## VNb₂MoSi₈ in P4/mmm
DFT (LDA) results
cell volume per atom: 13 Å3/atom